At the r²SCAN level, tetragonal Pb3O2(OH)2 (P-42_1c, No. 114) shows a holes' distance to the next band at their edge of 0.00 eV.
According to r²SCAN, triclinic Sr16Ag2Zr3Ti11O48 (P1, No. 1) has a holes' distance to the next band at their edge of 0.49 eV, a holes' least distance to the next band, among the states near their edge of 0.28 eV and a distance from the holes' edge to the other spin's of 0.00 eV.
At the a calculation of effective masses (r²SCAN on HSE06's structure, without spin-orbit coupling) level, cubic Mg4B6O13 (I-43m, No. 217) shows a holes' distance to the next band at their edge of 0.23 eV.
At the a calculation of effective masses (r²SCAN on HSE06's structure, without spin-orbit coupling) level, SrO (P63/mmc) shows a holes' distance to the next band at their edge of 0.26 eV.